Calculated properties

crystal	space group	theory	computed least direct gap [eV]
antimony nitride (SbN)	P63mc	DFT-HSE06	2.60
PbYBiZrO6	P2/c	DFT-HSE06	3.05